Simulation summary

Calculations on the Cd_Ag defect in Ag2Zn7 intermetallic in P-31m, No. 162 (site fraction 1/6) with LAK (remark: doubtful: it includes the strain energy of another functional's geometry) yield a substitution energy of 0.33 eV. With r2SCAN meta-GGA, we obtain for the Sn_In defect (site 1 of 2) in sodium indium phosphide (Na3InP2) in P2_1/c, No. 14 (site fraction 1/8) (remark: doubtful) a substitution energy of 1.05 eV. Calculations on the neutral v_Sn defect (next to 3 Mg and 6 Yb) in YbMgSn intermetallic in P31m, No. 157 (27-atom supercell) with r²SCAN0 (remark: 4f levels left out) yield a calculated largest E_g near the Fermi energy of 0.324 eV and a calculated HOMO-LUMO gap of 0.000 eV. Calculations on strontium hexafluorotitanate in R-3m, No. 166 with DFT (PBEsol) yield a ΔE_f of -3.64 eV per atom. With HLE17, we obtain for the (110) facet of Nb3V intermetallic in Fm-3m, No. 225 (thickness t = 4.5 Å) (remark: doubtful: the run may have ended in a false, metastable or unconverged electronic or spin state) a work function φ of 4.64 eV. Calculations on WMo3S4Te4 in Pmm2, No. 25 with r²SCAN+rVV10 yield an a of 3.352 angstrom, a cell parameter along the b axis of 13.78 angstrom and a unit cell dimension c of 5.781 angstrom. With r²SCAN+D3(BJ)-ATM, we obtain for Ti5TaIn4 intermetallic in P4/mmm, No. 123 a DOS within ~0.2 eV of E_F of 0.838 states/eV per atom. With r²SCAN+rVV10, we obtain for an ultrathin sheet of MgSnSi2O6 in R3, No. 146 (thickness 1 layer) (remark: doubtful) an IP of 4.79 eV. Calculations on the (001) surface of B19 MoRh in Pmma (14.3 Å film) with r2SCAN meta-GGA yield an average nearest-neighbour interatomic distance of 2.696 angstrom, a distance between the top and bottom atomic planes of the slab of 12.63 angstrom and a minimum nearest-neighbour distance of 2.690 angstrom. With HSE06 hybrid DFT, we obtain for the neutral Sn_Ga defect (4-fold site) in Ba5Ga5Sn intermetallic in P-6m2, No. 187 (33-atom cell, chemical potentials of the pure elements) (remark: doubtful: it includes the strain energy of another functional's geometry) a formation enthalpy of -0.13 eV. Calculations on the (11-20) facet of Pt4Cu3Al3 intermetallic in P3m1, No. 156 (thickness t = 8.3 Å) with r2SCAN meta-GGA yield a DOS within ~0.2 eV of E_F of 0.350 states/eV per atom. With PET-MAD-S 1.6 (machine-learned potential), we obtain for Ta3W5 intermetallic in Im-3m, No. 229 a bulk elastic modulus of 197 GPa. With PET-OMat-S (machine-learned potential), we obtain for CoAl3 in P63/mmc a cell volume per atom of 14.1 Å³ per atom. With SevenNet-l3i5+D3(BJ) (machine-learned potential), we obtain for titanium cobalt iridium arsenide (Ti2CoIrAs2) in P-4m2, No. 115 a Debye temperature derived from elastic moduli of 299.9 K. With HSE06 hybrid DFT, we obtain for the (11-20) facet of Ta3TiC2Sn2 in P3m1, No. 156 (thickness t = 4.8 Å) a calculated bandgap of 0.00 eV. With HSE06 hybrid DFT, we obtain for the (10-10) facet of Mg5Y intermetallic in R32, No. 155 (thickness t = 8.0 Å) a calculated bandgap of 0.00 eV.